{"compound": "ferroelectric orthorhombic hafnium dioxide", "system": "nearest-neighbor H_i–La_Hf pair, charge +1, spin 1/2, about C1 symmetry, nucleus: O with 1 O at 2.07 Å, 2 Hf at 2.09 to 2.11 Å and 1 La at 2.30 Å, with the most spin", "method": "r²SCAN on HSE06 geometries", "remark": "a lower, rearranged state exists; the electron may be partly the host's own; in a test radical the isotropic part was over 25% off the all-electron value", "isotropic ¹⁷O hyperfine coupling a [MHz]": -82.3, "axial ¹⁷O hyperfine coupling b (A∥ = a + 2b) [MHz]": -80.7}
{"compound": "baddeleyite (zirconium oxide)", "system": "point defect Ir_Zr, charge +3, spin 2, about C1 symmetry, nucleus: O with 1 Ir at 1.88 Å and 2 Zr at 2.26 to 2.48 Å, 1.88 Å from the atom with the most spin", "method": "DD-PBE0 on HSE06 geometries", "isotropic ¹⁷O hyperfine coupling a [MHz]": -7.96, "axial ¹⁷O hyperfine coupling b (A∥ = a + 2b) [MHz]": 8.38, "quadrupole coupling eQVzz/h of ¹⁷O [MHz]": -4.64, "net spin on the atom (in its Voronoi cell) [electrons]": 0.398}
{"compound": "theta-aluminium oxide", "system": "nearest-neighbor V_O–Ga_Al pair, charge +1, spin 1/2, on the Al site with 4 O at a mean 1.77 Å and the O site with 3 Al at a mean 1.83 Å, about Cs symmetry, nucleus: O with 2 Al at 1.75 to 1.87 Å and 1 Ga at 1.83 Å, 1.83 Å from the atom with the most spin, mean of 2 alike", "method": "PBEsol on HSE06 geometries", "remark": "this charge is never the stable one", "isotropic ¹⁷O hyperfine coupling a [MHz]": -32.2, "axial ¹⁷O hyperfine coupling b (A∥ = a + 2b) [MHz]": -11.4, "quadrupole coupling eQVzz/h of ¹⁷O [MHz]": 4.84, "net spin on the atom (in its Voronoi cell) [electrons]": 0.069}
{"compound": "HfZrO4 (hafnium zirconate)", "space_group": "Pc, #7", "system": "nearest-neighbor Sc_Hf–C_O pair, polar orthorhombic phase, Hf and Zr in alternate (001) planes, charge +2, spin 1/2, on the O site with 1 Hf and 2 Zr at a mean 2.11 Å, about C1 symmetry, nucleus: O with 1 C at 1.36 Å, 1 Sc at 2.17 Å, 1 Hf at 2.21 Å and 1 Zr at 2.60 Å, 1.36 Å from the atom with the most spin", "method": "PBEsol on HSE06 geometries", "isotropic ¹⁷O hyperfine coupling a [MHz]": -5.14, "axial ¹⁷O hyperfine coupling b (A∥ = a + 2b) [MHz]": -18.4, "quadrupole coupling eQVzz/h of ¹⁷O [MHz]": -6.74, "net spin on the atom (in its Voronoi cell) [electrons]": 0.112}